Computed values

Compound, Space group, Case, Theory, Remark, Result
Li8Ba2BiSb3, Pm, -, GGA-PBEsol, -, hole mass (harmonic mean over directions) 0.293 m_e; energy of mixing from Li4BaBi2 and Li4BaSb2 in the R-3m structure 0.772 meV/atom
Mg12S10TeSe, C2, -, HLE17, doubtful, hole mass (harmonic mean over directions) 1.224 m_e
monoclinic SnSSe, "C2/m, no. 12", "ultrathin sheet, 1 monolayer", rVV10, -, hole mass (harmonic mean over directions) 0.420 m_e
Hg8N4I3Cl, P-3m1, -, GGA-PBEsol, -, hole mass (harmonic mean over directions) 0.577 m_e; shear modulus (Hill average) 12.40 GPa; Young's modulus (Hill average) 34.69 GPa; highest zone-centre vibration of the computed cell 677.1 cm⁻¹; Poisson's ratio (Hill average) 0.399; longitudinal speed of sound in a polycrystal 3.059 km/s
monoclinic SrGeSe₃, "C2/m, no. 12", -, GGA-PBEsol, -, hole mass (harmonic mean over directions) 0.662 m_e; shear modulus (Hill average) 15.03 GPa; Young's modulus (Hill average) 38.99 GPa; Poisson's ratio (Hill average) 0.297; longitudinal speed of sound in a polycrystal 3.268 km/s
orthorhombic Ba₅SrTa₂N₆, "Amm2, no. 38", -, HSE, doubtful, hole mass (harmonic mean over directions) 2.497 m_e
tetragonal Cs₂TeO₄, "I4/mmm, no. 139", -, GGA-PBEsol, doubtful, hole mass (harmonic mean over directions) 1.615 m_e
IrSbTe, P213, -, MS2, -, hole mass (harmonic mean over directions) 0.268 m_e
tetragonal NaMg₂AlSe₄, "I-42m, no. 121", -, OFR2, doubtful, hole mass (harmonic mean over directions) 1.713 m_e
monoclinic SnSi₃Se₈, "C2, no. 5", -, r²SCAN, doubtful, hole mass (harmonic mean over directions) 0.661 m_e
monoclinic Cd₂Zn₄S₃Se₃, "Cm, no. 8", -, v2-sregTM, -, hole mass (harmonic mean over directions) 0.329 m_e; median energy of the optical transitions 5.767 eV
cubic MgZrRhIn, "F-43m, no. 216", -, vdW-DF-C09, -, hole mass (harmonic mean over directions) 0.785 m_e
monoclinic WMoS₃Se, "Pm, no. 6", "ultrathin sheet, 1 monolayer", r2SCAN+rVV10, -, hole mass (harmonic mean over directions) 0.505 m_e
monoclinic Cu₂HfS₃, "C2/m, no. 12", -, LDA, doubtful, hole mass (harmonic mean over directions) 1.033 m_e
cubic Cs₃KAu₄, "Im-3m, no. 229", -, AM05, doubtful: the gap is so narrow that the bands may be inverted, hole mass (harmonic mean over directions) 0.171 m_e
Pb6S2SeTe3, C2/m, -, vdW-DF2, doubtful, hole mass (harmonic mean over directions) 0.134 m_e